DFT results

4H-SiC (space group P63mc), Mn on C's site, 4H polytype, quasi-cubic (k) C site, charge +2, 3 unpaired electrons, Mn relaxed off the site, like an interstitial beside a vacancy, no free-carrier scattering, 1e20 defects/cm³, 300 K, relaxation-time approximation by HSE06 (partly with r2SCAN force constants) + T-matrix and Boltzmann transport (remark: the same calculation in r2SCAN missed its lab check on dopants that give free carriers; the defect's scattering is probably a little low; leaves out scattering by the defect's spin or reorientation; from a small supercell, whose images affect the defect strongly) -> phonon frequency (below which 50% of the heat is carried) 2.1 THz, phonon mean free path (below which 50% of the heat is carried) 2400 nm